First-principles data

NbTeSe [P3m1]; r2SCAN+D4; volume 24.8 Å³/atom
VCl3 [R-3]; PBE; volume 28.3 Å³/atom
GdTaWB6 [P6mm]; PBE; volume 9.9 Å³/atom
Fe2Co4AlAs [P4/mmm]; r²SCAN; volume 11.6 Å³/atom
AuRhO2 [R-3m]; r2SCAN+rVV10; volume 12.6 Å³/atom
Rb2NiP2 [Cmcm]; r²SCAN; volume 27.4 Å³/atom
Lu2ThS4 [P2/m]; r²SCAN; volume 23.7 Å³/atom
LiEuCl3 [Pnma]; r²SCAN; volume 21.7 Å³/atom
GdNiIr4 [P63/mmc]; r²SCAN; volume 16.6 Å³/atom
UZrTe8 [P4/mcc]; r²SCAN; volume 34.5 Å³/atom
Cs3Bi2Cl9 [R3m]; r2SCAN+rVV10; volume 32.3 Å³/atom
Y2CoTiO6 [P21/c]; r2SCAN+U; volume 11.4 Å³/atom
KAg2CuO4 [P4/mmm]; r²SCAN; volume 15.6 Å³/atom
ZrB [P-6m2], no spin; PBE; volume 13.7 Å³/atom
LiAlS2 [F-43m]; r²SCAN; volume 19.6 Å³/atom
K3Fe3Cl13 [P2]; r2SCAN+rVV10; volume 27.7 Å³/atom